DFT results

a 5-layer stack of MoS2 in AbA CaC AbA CaC AbA stacking, sites lettered from the bottom, anions in capitals | r2SCAN+rVV10 (remark: not checked against measurements) | E_VBM(Γ) − E_vac (top side): -5.541 eV | wavefunction weight on layer 1 from the bottom at the valence band edge Ev: 5 % | wavefunction weight on layer 2 from the bottom at the valence band edge Ev: 24 % | wavefunction weight on layer 3 from the bottom at the valence band edge Ev: 40 % | wavefunction weight on layer 4 from the bottom at the valence band edge Ev: 24 % | wavefunction weight on layer 5 from the bottom at the valence band edge Ev: 5 %
4-layer stack of H-MoTe2 in AbA BcB CbC BaB stacking, bottom-up stacking notation, uppercase anions | HSE06 on r2SCAN+rVV10 geometries (remark: not checked against measurements) | E_VBM(Γ) − E_vac (top side): -5.192 eV | wavefunction weight on layer 1 from the bottom at the valence band edge Ev: 5 % | wavefunction weight on layer 2 from the bottom at the valence band edge Ev: 35 % | wavefunction weight on layer 3 from the bottom at the valence band edge Ev: 47 % | wavefunction weight on layer 4 from the bottom at the valence band edge Ev: 13 % | energy of the conduction band bottom at 0.60 of the Γ-to-K line with the top-side vacuum level set to zero: -3.858 eV
5-layer stack of WSe2 in AbA CaC BcB CaC AbA stacking, bottom-up stacking notation, uppercase anions | optB86b-vdW (remark: not checked against measurements) | E_VBM − E_vac (top side): -5.110 eV | EC − E_vac,top: -4.025 eV
a 4-layer stack of WS2 in AbA CaC AcA CaC stacking, sites lettered from the bottom, anions in capitals | rev-vdW-DF2 (remark: not checked against measurements) | E_VBM − E_vac (top side): -5.384 eV | EC − E_vac,top: -4.278 eV
6-layer stack of BN in Ab Bc Ab Bc Ab Bc stacking, bottom-up stacking notation, uppercase anions | optB86b-vdW (remark: not checked against measurements) | E_VBM − E_vac (top side): -5.867 eV | EC − E_vac,top: -1.564 eV